First-principles data

HSE06-D3(BJ)//r2SCAN+rVV10 run on α-cristobalite SiO2(101) slab with 4.9 single Si–OH groups per square nanometer of surface, reaction O-InMe2* + N2O → O-InMe(OMe)* + N2 (oxidant's insertion; following O-H* + InMe3 → O-InMe2* + CH4; the grafted In is bonded to one O and one OH of the surface), 1.63 nm² cell (remark: not checked against measurements) finished: reactant adsorption energy (negative if bound) = -0.24 eV, energy of reaction ΔEr (reactants and products both separated) = -2.71 eV, energy of reaction with all products still adsorbed, relative to the isolated reactants = -2.88 eV, desorption energy of the gaseous byproduct = 0.17 eV
HSE06-D3(BJ)//r2SCAN+rVV10 with a ωB97M-V cluster correction run on Ge(111), with one H on each top Ge atom, etch step (*Ge)SiH2(OH) + HF(g) → *GeH + SiH2F(OH)(g) (HF breaking the last Si-Ge back bond), 1.25 nm² cell (remark: not checked against measurements) finished: reactant adsorption energy (negative if bound) = -0.38 eV, energy of reaction for infinitely separated reactants and products = -1.10 eV, reaction energy ΔEr (free reactants to adsorbed products, desorption excluded) = -1.33 eV, desorption energy E_des of the volatile product = 0.23 eV